First-principles data

At the r²SCAN+rVV10 level, Mo4Te7Se [#8] (-1.2% isotropic strain within the (100) plane) shows a largest Te–ligand distance in the first coordination shell of 2.725 Å and an out-of-plane strain ε⊥ for the (100) orientation of 0.651 %.